PBE0-D3(BJ)//ωB97X-D3(BJ) gives the gas-phase reaction MoF6 + Si(NH2)(OSiH3)3 → Mo(NHSi(OSiH3)3)F5 + HF (second reactant: a molecular model of an amino group on oxide; surface modeled: silicon oxynitride) (remark: not checked against measurements) an enthalpy of activation at 298 K (singlet pathway, from separated reactants) of 61.2 kJ mol⁻¹.

ωB97M-V//PBE0-D3(BJ) predicts that the gas-phase reaction Hf(MeCp)2Me(OMe) + HF → Hf(MeCp)2MeF + MeOH (remark: not checked against measurements; the reactants first form a complex; the barrier from the reactants' complex may be much higher) has an enthalpy of activation at 298 K (one step, relative to separated reactants) of -25.3 kJ mol⁻¹, a single-step activation free energy from separated reactants at 298 K and 1 bar of 23 kJ mol⁻¹, a single-step activation free energy from separated reactants at 500 K and 1 bar of 56 kJ mol⁻¹ and a single-step activation free energy from separated reactants at 700 K and 1 bar of 89 kJ mol⁻¹.

r²SCAN-D4//ωB97X-D3(BJ) gives the protonolysis reaction Pt(CH2CHCH2)2(g) + HCl(g) → Pt(CH2CHCH2)Cl(g) + CH3CHCH2(g) (remark: the same calculation in ωB97M-V missed its lab check on activation energies; a lower saddle may exist) an enthalpy of activation at 298 K (singlet pathway, from separated reactants) of 58.1 kJ mol⁻¹.

PBE0-D3(BJ) gives the gas-phase reaction Mo(acac)3 + NH3 → Mo(NH2)(acac)2 + Hacac (acac: acetylacetonato) (remark: not checked against measurements; the saddle lies below the separated products; the barrier from the reactants' complex may be much higher) an enthalpy of activation at 298 K (one step, relative to separated reactants) of 124.3 kJ mol⁻¹ and an entropy of activation at 298 K and 1 bar (elementary step, from separated reactants) of -135 J/(mol K).

ωB97M(2)//PBE0-D3(BJ) gives the gas-phase reaction Zr(NEtMe)4 → Zr(NHMe)(NEtMe)3 + C2H4 (remark: not checked against measurements) a single-step enthalpy barrier at 298 K of 265.6 kJ mol⁻¹.

PW6B95-D3(BJ)//ωB97X-D3(BJ) predicts that the bimolecular gas-phase exchange CrO2Cl2 + Al(CH3)3 → CrO2(CH3)Cl + Al(CH3)2Cl (remark: not checked against measurements) has an enthalpy of activation at 298 K (singlet pathway, from separated reactants) of -6.7 kJ mol⁻¹.

rev-vdW-DF2//PBE0-D3(BJ) gives the gas-phase reaction Ta((CH3)3CN)(N(CH3)2)3 → Ta((CH3)3CN)(CH3NCH2)(N(CH3)2) + HN(CH3)2 (remark: the same calculation in ωB97M-V missed its lab check on main-group barriers; the saddle lies below the separated products) a single-step activation enthalpy at 298 K of 141.9 kJ mol⁻¹.

r²SCAN-D4//PBE0-D3(BJ) predicts that the gas-phase reaction SbH2(SH) → SbH + H2S (remark: not checked against measurements; the products need a change of spin) has a single-step enthalpy barrier at 298 K of 163.0 kJ mol⁻¹.

ωB97M-V//ωB97X-D3(BJ) gives oxygen atom transfer between MoOCl4 and CO to give MoCl4 and CO2 in the gas phase (remark: this method missed its lab check on activation energies; a far lower saddle may exist) an enthalpy barrier at 298 K with respect to the free reactants on the triplet potential energy surface of 226.5 kJ mol⁻¹.

CCSD(T)//PBE0-D3(BJ) predicts that the gas-phase reaction MoOBr4 + SiH4 → Mo(O)HBr3 + SiH3Br (remark: not checked against measurements) has an enthalpy of activation at 298 K (one step, relative to separated reactants) of 78.3 kJ mol⁻¹.

ωB97M-V//ωB97X-D3(BJ) predicts that the gas-phase reaction MoOF4 + Si(NH2)(OSiH3)3 → MoO(NHSi(OSiH3)3)F3 + HF (second reactant: a molecular model of an amino group on oxide; surface modeled: silicon oxynitride) (remark: not checked against measurements) has an enthalpy of activation at 298 K (singlet pathway, from separated reactants) of 19.4 kJ mol⁻¹.

ωB97M(2)//PBE0-D3(BJ) gives the gas-phase reaction V(NEt2)4 + H2O → V(NEt2)3(OH) + HNEt2 (remark: not checked against measurements; the barrier from the reactants' complex may be much higher) an enthalpy of activation at 298 K (one step, relative to separated reactants) of 21.6 kJ mol⁻¹.

PBE0-D3(BJ)//ωB97X-D3(BJ) predicts that the gas-phase ligand exchange Pt(acac)2 + BH3 → PtH(acac) + BH2OC(CH3)(CHC(CH3)(O)) (acac: acetylacetonate) (remark: not checked against measurements) has an enthalpy of activation at 298 K (singlet pathway, from separated reactants) of 21.8 kJ mol⁻¹.

CCSD(T)//ωB97X-D3(BJ) predicts that the gas-phase silylation MoO2F2 + Si2H6 → MoO2(SiH3)F + SiH3F (remark: not checked against measurements; its basis overbinds saddles with such heavy atoms, so the barrier is probably too low) has an enthalpy of activation at 298 K (singlet pathway, from separated reactants) of 121.9 kJ mol⁻¹.

ωB97M-V//PBE0-D3(BJ) gives the gas-phase reaction Sc(OMe)3 + H2O → Sc(OH)(OMe)2 + MeOH (remark: not checked against measurements; the saddle lies below the separated products; the reactants first form a complex; the barrier from the reactants' complex may be much higher) an enthalpy of activation at 298 K (one step, relative to separated reactants) of -67.5 kJ mol⁻¹, a single-step activation free energy from separated reactants at 298 K and 1 bar of -19 kJ mol⁻¹, a single-step activation free energy from separated reactants at 500 K and 1 bar of 15 kJ mol⁻¹ and a single-step activation free energy from separated reactants at 700 K and 1 bar of 48 kJ mol⁻¹.

CCSD(T)//ωB97X-D3(BJ) predicts that the bimolecular gas-phase exchange InF3 + Si2H6 → InHF2 + SiH3SiH2F (remark: not checked against measurements; its basis overbinds saddles with such heavy atoms, so the barrier is probably too low) has an enthalpy of activation at 298 K (singlet pathway, from separated reactants) of -9.2 kJ mol⁻¹.